First-principles data

Hf2AlSi2 in Immm by HISS -> density of states within about 0.2 eV of the Fermi level 0.320 states/eV per atom
(010) ordered Ge2.5Si1.5C surface in #44, 5.4 Å thick layer by HSE06 -> density of states within about 0.2 eV of the Fermi level 0.183 states/eV per atom
MoPtNi2 in I-4m2, (100) surface, 3.6 Å film by BEEF-vdW -> density of states within about 0.2 eV of the Fermi level 1.281 states/eV per atom
(110) Mg3IrAu2 surface in #123, 6.6 Å thick layer by r²SCAN+SOC (remark: doubtful) -> density of states within about 0.2 eV of the Fermi level 0.389 states/eV per atom
TiIrAu, (100)-cut slab, slab thickness of about 13 Å, indexed in the ordered cell, Au atoms nearest the surface replaced with Pt by LDA (remark: doubtful) -> density of states within about 0.2 eV of the Fermi level 0.822 states/eV per atom
(100) BaMgZnGa2 surface in #119, 4.5 Å thick layer by v2-sregTM -> density of states within about 0.2 eV of the Fermi level 0.505 states/eV per atom
kotulskite (PdTe) in P63/mmc, (10-10) surface, 3.6 Å film by GGA-PBEsol -> density of states within about 0.2 eV of the Fermi level 0.607 states/eV per atom
PdAuSn in I4mm, (110) surface, 7.5 Å film by HSE12s -> density of states within about 0.2 eV of the Fermi level 0.344 states/eV per atom
(010) CsRbO2Cl surface in #8, 7.3 Å thick layer by r²SCAN+D3(BJ) (remark: doubtful: the cells may differ in a second way, such as a distortion that only some of them made, so their differences needn't come from the stated change) -> density of states within about 0.2 eV of the Fermi level 1.065 states/eV per atom
Ca2Pd2Bi in P4/mbm, (100) surface, 3.9 Å film by r²SCAN+rVV10+SOC -> density of states within about 0.2 eV of the Fermi level 0.513 states/eV per atom
(110) La2RhSn4 surface in #38, 8.1 Å thick layer by HSE06 -> density of states within about 0.2 eV of the Fermi level 0.512 states/eV per atom
(110) ZrCu2Ga surface in #225, 6.5 Å thick layer by HSE06 -> density of states within about 0.2 eV of the Fermi level 0.407 states/eV per atom
(11-20) SrLaZn2Si2 surface in #164, 8.4 Å thick layer by HSE06 -> density of states within about 0.2 eV of the Fermi level 0.324 states/eV per atom
La2ScAg in P4mm by r²SCAN+SOC -> density of states within about 0.2 eV of the Fermi level 1.369 states/eV per atom, mean Fermi velocity 2.790 10⁵ m/s
RhCo in C2/m, (001) surface, 8.6 Å film by GGA-PBEsol -> density of states within about 0.2 eV of the Fermi level 1.537 states/eV per atom, spin polarisation near the Fermi level -18.55 %, largest spin moment on one atom 1.873 μB
YbZnPb in P63mc, (10-10) surface, 12.2 Å film by HSE06 (remark: doubtful) -> density of states within about 0.2 eV of the Fermi level 0.370 states/eV per atom